Simulation summary

- orthorhombic WTb3B7 [Cmcm, No. 63]: DFT (r2SCAN) colour parameter L* 71, a* -1, yellowness (b*) 1, chroma C* 2
- HfNbIr6 [P4/mmm]: DFT (r2SCAN) colour parameter L* 80, a* -2, yellowness (b*) -4, chroma C* 5
- orthorhombic Rh3Ru3Ta2 [Pmmm, No. 47]: DFT (r2SCAN) colour parameter L* 81, a* 0.00, yellowness (b*) -4, chroma C* 4
- hexagonal CrSc6Sb2 [P-62m, No. 189]: DFT (r2SCAN) colour parameter L* 71, a* 0.00, yellowness (b*) 4, chroma C* 4
- monoclinic NbTi5C6 [C2/m, No. 12]: DFT (r2SCAN) colour parameter L* 73, a* 2, yellowness (b*) -2, chroma C* 3
- Ni2RhPt3 [P4/mmm]: DFT (r2SCAN) colour parameter L* 87, a* 1, yellowness (b*) 3, chroma C* 3
- Ca3Al5 [P63/mmc]: DFT (r2SCAN) colour parameter L* 80, a* -2, yellowness (b*) 0.00, chroma C* 2
- hexagonal Ga2Ni3Ca [P6/mmm, No. 191]: DFT (r2SCAN) colour parameter L* 80, a* 2, yellowness (b*) 19, chroma C* 20
- Mo2NiRh6 [C2/m]: DFT (r2SCAN) colour parameter L* 88, a* 0.00, yellowness (b*) -1, chroma C* 1
- trigonal Sc2CaS3 [P-3m1, No. 164]: DFT (r2SCAN) colour parameter L* 73, a* 10, yellowness (b*) 55, chroma C* 56
- Sc5MgAg4 [P4/mmm]: DFT (r2SCAN) colour parameter L* 71, a* 3, yellowness (b*) 3, chroma C* 4
- GdRh2B2C [I4/mmm]: DFT (r2SCAN) colour parameter L* 76, a* -1, yellowness (b*) -2, chroma C* 2
- orthorhombic SnAg3Sr2 [Pmc2_1, No. 26]: DFT (r2SCAN) colour parameter L* 81, a* -4, yellowness (b*) 4, chroma C* 6
- rhombohedral AlZn17Y [R3m, No. 160]: DFT (r2SCAN) colour parameter L* 88, a* -1, yellowness (b*) -1, chroma C* 2
- rhombohedral Zn8IrSc3 [R3m, No. 160]: DFT (r2SCAN) colour parameter L* 76, a* 2, yellowness (b*) 3, chroma C* 4
- Cu7Ag2 [I4/mmm]: DFT (r2SCAN) colour parameter L* 87, a* 2, yellowness (b*) 6, chroma C* 7
- Zr4Ru3Ir [Pmmm]: DFT (r2SCAN) colour parameter L* 75, a* 3, yellowness (b*) 1, chroma C* 3
- monoclinic Bi4Sc2Ba3 [C2/m, No. 12]: r²SCAN+rVV10 colour parameter L* 67, a* -3, yellowness (b*) 4, chroma C* 5
- orthorhombic Ga3Au5La [Cmcm, No. 63]: DFT (r2SCAN) colour parameter L* 81, a* 2, yellowness (b*) 3, chroma C* 4
- tetragonal Fe2YbGe2 [I4/mmm, No. 139]: DFT (r2SCAN) colour parameter L* 74, a* -1, yellowness (b*) 11, chroma C* 11
- hexagonal AlAuZr [P6_3mc, No. 186]: DFT (r2SCAN) colour parameter L* 78, a* 0.00, yellowness (b*) -1, chroma C* 1
- MgHfZn6 [Amm2]: DFT (r2SCAN) colour parameter L* 83, a* 0.00, yellowness (b*) 1, chroma C* 1
- orthorhombic InAu3Ba2 [Fmmm, No. 69]: DFT (r2SCAN) colour parameter L* 79, a* -3, yellowness (b*) 7, chroma C* 7
- monoclinic Bi5GaAu4 [C2/m, No. 12]: r²SCAN+rVV10 colour parameter L* 88, a* 0.00, yellowness (b*) 4, chroma C* 4
- La4As2PTe [P2/m]: r²SCAN+rVV10 colour parameter L* 62, a* 1, yellowness (b*) -2, chroma C* 2
- YPt4Zn [F-43m]: DFT (r2SCAN) colour parameter L* 80, a* -1, yellowness (b*) -4, chroma C* 4
- tetragonal CuMnLaGe2 [I-4m2, No. 119]: DFT (r2SCAN) colour parameter L* 75, a* 0.00, yellowness (b*) 0.00, chroma C* 1
- tetragonal Pd5NiMn2 [I4/mmm, No. 139]: DFT (r2SCAN) colour parameter L* 80, a* -1, yellowness (b*) -4, chroma C* 4
- monoclinic BiSn2Mg2 [P2_1/m, No. 11]: r²SCAN+rVV10 colour parameter L* 92, a* -2, yellowness (b*) 17, chroma C* 18
- hexagonal Nb4RuS8 [P6_3/mmc, No. 194]: DFT (r2SCAN) colour parameter L* 67, a* -4, yellowness (b*) -2, chroma C* 4
- monoclinic IrBa3C4 [C2/m, No. 12]: DFT (r2SCAN) colour parameter L* 67, a* -2, yellowness (b*) 3, chroma C* 4
- rhombohedral Zn16Y2Si [R3m, No. 160]: DFT (r2SCAN) colour parameter L* 84, a* -1, yellowness (b*) -4, chroma C* 4